compound & method & remark & result \\
\hline
amorphous Al61P17B14Si8 oxide & r2SCAN+rVV10 & a learned potential made the glass & harmonic specific heat at 100 K 0.239 J g⁻¹ K⁻¹; harmonic specific heat at 150 K 0.404 J g⁻¹ K⁻¹; harmonic specific heat at 200 K 0.550 J g⁻¹ K⁻¹; harmonic specific heat at 250 K 0.672 J g⁻¹ K⁻¹; harmonic specific heat at 300 K 0.772 J g⁻¹ K⁻¹; harmonic specific heat at 400 K 0.919 J g⁻¹ K⁻¹ \\
amorphous In20Te80 & r2SCAN+rVV10 & a learned potential made the glass & harmonic specific heat at 100 K 0.168 J g⁻¹ K⁻¹; harmonic specific heat at 150 K 0.184 J g⁻¹ K⁻¹; harmonic specific heat at 200 K 0.190 J g⁻¹ K⁻¹; harmonic specific heat at 250 K 0.194 J g⁻¹ K⁻¹; harmonic specific heat at 300 K 0.195 J g⁻¹ K⁻¹; harmonic specific heat at 400 K 0.197 J g⁻¹ K⁻¹ \\
amorphous As40Se40Te20 & r2SCAN+rVV10 & a learned potential made the glass & harmonic specific heat at 100 K 0.209 J g⁻¹ K⁻¹; harmonic specific heat at 150 K 0.244 J g⁻¹ K⁻¹; harmonic specific heat at 200 K 0.261 J g⁻¹ K⁻¹; harmonic specific heat at 250 K 0.269 J g⁻¹ K⁻¹; harmonic specific heat at 300 K 0.274 J g⁻¹ K⁻¹; harmonic specific heat at 400 K 0.279 J g⁻¹ K⁻¹ \\
a-B–N–H (64 at.% B, 29 at.% N and 7 at.% H, ρ = 3.092 g/cm³) & r2SCAN+rVV10 & a learned potential made the glass; the glass is under strong stress & harmonic specific heat at 100 K 0.0820 J g⁻¹ K⁻¹; harmonic specific heat at 150 K 0.231 J g⁻¹ K⁻¹; harmonic specific heat at 200 K 0.426 J g⁻¹ K⁻¹; harmonic specific heat at 250 K 0.636 J g⁻¹ K⁻¹; harmonic specific heat at 300 K 0.838 J g⁻¹ K⁻¹; harmonic specific heat at 400 K 1.18 J g⁻¹ K⁻¹ \\
B$_{26}$Co$_{59}$Y$_{15}$ amorphous alloy & r2SCAN meta-GGA & a learned potential made the glass & harmonic specific heat at 500 K 0.458 J g⁻¹ K⁻¹; harmonic specific heat at 600 K 0.467 J g⁻¹ K⁻¹ \\
a-ZrHfBaO$_{x}$N$_{y}$ (Zr:Hf:Ba = 54:38:8, O:N = 50:50) & r2SCAN+rVV10 & a learned potential made the glass & harmonic specific heat at 100 K 0.138 J g⁻¹ K⁻¹; harmonic specific heat at 150 K 0.204 J g⁻¹ K⁻¹; harmonic specific heat at 200 K 0.255 J g⁻¹ K⁻¹; harmonic specific heat at 250 K 0.293 J g⁻¹ K⁻¹; harmonic specific heat at 300 K 0.321 J g⁻¹ K⁻¹; harmonic specific heat at 400 K 0.356 J g⁻¹ K⁻¹ \\
Co$_{18}$Fe$_{59}$Nb$_{16}$P$_{7}$ amorphous alloy & r2SCAN meta-GGA & a learned potential made the glass & harmonic specific heat at 500 K 0.399 J g⁻¹ K⁻¹; harmonic specific heat at 600 K 0.403 J g⁻¹ K⁻¹ \\
amorphous Si57B24Al19 oxide & r2SCAN+rVV10 & a learned potential made the glass; the cells have voids & harmonic specific heat at 100 K 0.276 J g⁻¹ K⁻¹; harmonic specific heat at 150 K 0.431 J g⁻¹ K⁻¹; harmonic specific heat at 200 K 0.564 J g⁻¹ K⁻¹; harmonic specific heat at 250 K 0.677 J g⁻¹ K⁻¹; harmonic specific heat at 300 K 0.772 J g⁻¹ K⁻¹; harmonic specific heat at 400 K 0.921 J g⁻¹ K⁻¹ \\
a-Ge$_{17}$Se$_{83}$ & r2SCAN+rVV10 & a learned potential made the glass & harmonic specific heat at 500 K 0.314 J g⁻¹ K⁻¹; harmonic specific heat at 600 K 0.316 J g⁻¹ K⁻¹ \\
a-C–H (51 at.% C and 49 at.% H, ρ = 1.536 g/cm³) & r2SCAN+rVV10 & a learned potential made the glass & harmonic specific heat at 100 K 0.339 J g⁻¹ K⁻¹; harmonic specific heat at 150 K 0.546 J g⁻¹ K⁻¹; harmonic specific heat at 200 K 0.746 J g⁻¹ K⁻¹; harmonic specific heat at 250 K 0.948 J g⁻¹ K⁻¹; harmonic specific heat at 300 K 1.15 J g⁻¹ K⁻¹; harmonic specific heat at 400 K 1.54 J g⁻¹ K⁻¹ \\
amorphous Al59Sc34Hf7 oxide & r2SCAN+rVV10 & a learned potential made the glass & harmonic specific heat at 500 K 0.792 J g⁻¹ K⁻¹; harmonic specific heat at 600 K 0.828 J g⁻¹ K⁻¹ \\
amorphous Si43N27C21H9 at 2.811 g/cm³ & r2SCAN+rVV10 & a learned potential made the glass & harmonic specific heat at 100 K 0.159 J g⁻¹ K⁻¹; harmonic specific heat at 150 K 0.323 J g⁻¹ K⁻¹; harmonic specific heat at 200 K 0.481 J g⁻¹ K⁻¹; harmonic specific heat at 250 K 0.621 J g⁻¹ K⁻¹; harmonic specific heat at 300 K 0.739 J g⁻¹ K⁻¹; harmonic specific heat at 400 K 0.913 J g⁻¹ K⁻¹ \\
melt-quenched amorphous hafnium germanium oxide (Ge/(Hf+Ge) = 0.08) & r2SCAN+rVV10 & a learned potential made the glass & harmonic specific heat at 500 K 0.330 J g⁻¹ K⁻¹; harmonic specific heat at 600 K 0.341 J g⁻¹ K⁻¹ \\
amorphous Zn74Sn26 oxide & r2SCAN+rVV10 & a learned potential made the glass & harmonic specific heat at 500 K 0.517 J g⁻¹ K⁻¹; harmonic specific heat at 600 K 0.531 J g⁻¹ K⁻¹ \\
a-HfScO$_{x}$N$_{y}$ (Hf:Sc = 69:31, O:N = 77:23) & r2SCAN+rVV10 & a learned potential made the glass & harmonic specific heat at 500 K 0.364 J g⁻¹ K⁻¹; harmonic specific heat at 600 K 0.376 J g⁻¹ K⁻¹ \\
amorphous Ge40Si27Se33 & r2SCAN+rVV10 & a learned potential made the glass & harmonic specific heat at 100 K 0.226 J g⁻¹ K⁻¹; harmonic specific heat at 150 K 0.288 J g⁻¹ K⁻¹; harmonic specific heat at 200 K 0.324 J g⁻¹ K⁻¹; harmonic specific heat at 250 K 0.346 J g⁻¹ K⁻¹; harmonic specific heat at 300 K 0.360 J g⁻¹ K⁻¹; harmonic specific heat at 400 K 0.375 J g⁻¹ K⁻¹ \\